DFT results

Ti4VS8 [C2/m, monoclinic] by r²SCAN => largest spin moment within a sphere 1.97 μB
Cs2TcBr2Cl4 [C2/m] by r2SCAN+rVV10 => largest spin moment within a sphere 2.06 μB
RbKFe2Cl8 [C2/m] by r2SCAN+U+rVV10 => largest spin moment within a sphere 3.91 μB
Sc5Co2In2Ga [P4/mbm, tetragonal] by r²SCAN => largest spin moment within a sphere 0.74 μB, mean spin splitting in the top 1 eV of filled states 0.037 eV, mean spin splitting in the bottom 1 eV of empty states 0.025 eV, largest spin polarisation of a current 13 %, best other order less best altermagnet -1.3 meV per magnetic atom
Ba8InGe2 [C2/m, monoclinic] by r²SCAN => largest spin moment within a sphere 0.23 μB
GdAg2InO4 [P-3m1] by r²SCAN => largest spin moment within a sphere 6.83 μB
MnPt5 [C2/m, monoclinic] by r²SCAN => largest spin moment within a sphere 4.09 μB
YSc5Ni2 [Cmcm, orthorhombic] by r²SCAN => largest spin moment within a sphere 0.21 μB, best other order less best altermagnet -12 meV per magnetic atom
Mn5Si2O10 [P21/c] by r2SCAN+U => largest spin moment within a sphere 4.19 μB, mean spin splitting in the top 1 eV of filled states 0.020 eV, mean spin splitting in the bottom 1 eV of empty states 0.006 eV
CeIr2Si2 [P4/nmm, tetragonal] by r²SCAN => largest spin moment within a sphere 0.65 μB
V2CS [R-3m, rhombohedral] by r²SCAN => largest spin moment within a sphere 0.74 μB
Mg14ZnFeO16 [P4/mmm, tetragonal] by r2SCAN+U => largest spin moment within a sphere 3.43 μB
Ti2FeCoSb2 [P-4m2, tetragonal] by r²SCAN => largest spin moment within a sphere 1.84 μB
MnRuPtAl [F-43m, cubic] by r²SCAN => largest spin moment within a sphere 3.81 μB
Fe(PO4)F [C2/c] by r2SCAN+U => largest spin moment within a sphere 3.86 μB, best other order less best altermagnet -82 meV per magnetic atom
LiYbCu2P2 [P-3m1] by r²SCAN => largest spin moment within a sphere 0.36 μB
C10H14B2Cl4MnN2O4 [P-1, triclinic] by r2SCAN+rVV10 => largest spin moment within a sphere 4.42 μB
MnPt3Cu [Cmcm] by r²SCAN => largest spin moment within a sphere 3.93 μB
CrMnInC [P-3m1, trigonal] by r²SCAN => largest spin moment within a sphere 2.57 μB
Mn3FeN [Cmmm, orthorhombic] by r²SCAN => largest spin moment within a sphere 3.27 μB
Fe2VSe4 [C2/m, monoclinic] by r²SCAN => largest spin moment within a sphere 3.22 μB
RbGdBeSe3 [Cmcm, orthorhombic] by r2SCAN+rVV10 => largest spin moment within a sphere 6.97 μB, best other order less best altermagnet -1.1 meV per magnetic atom
AgMnScCl6 [P-31c] by r2SCAN+U => largest spin moment within a sphere 4.49 μB
CrGa2Al8 [C2/m, monoclinic] by r²SCAN => largest spin moment within a sphere 2.78 μB
TaFeRhGa [F-43m, cubic] by r²SCAN => largest spin moment within a sphere 1.98 μB
Mg14MnBi [P-6m2, hexagonal] by r²SCAN => largest spin moment within a sphere 4.27 μB
K3Np2O7 [P-1] by r2SCAN+U => largest spin moment within a sphere 1.66 μB
Y3Co2Ge3 [Cmcm, orthorhombic] by r²SCAN => largest spin moment within a sphere 1.32 μB, best other order less best altermagnet -41 meV per magnetic atom
Mn3Pt [I4/mmm, tetragonal] by r²SCAN => largest spin moment within a sphere 3.90 μB; vs observed: Mn3Pt (phase not stated): ordered moment 3 μB (for Mn, triangular structure, neutron diffraction)
FeTiO3 [Cc, monoclinic] by r2SCAN+U => largest spin moment within a sphere 3.40 μB, mean spin splitting in the top 1 eV of filled states 0.019 eV, mean spin splitting in the bottom 1 eV of empty states 0.029 eV, best other order less best altermagnet 1.7 meV per magnetic atom; vs observed: FeTiO3 (ilmenite, R-3): ordered moment 4 μB (for Fe)
CsAgF3 [I4/mcm, tetragonal] by r²SCAN => largest spin moment within a sphere 0.42 μB
Mn3Au4 [I4/mmm] by r²SCAN => largest spin moment within a sphere 4.17 μB